Computed values

formula	space group	theory	CBM effective mass [m_e]
In2SiGeO7	P21, no. 4	AM05	0.30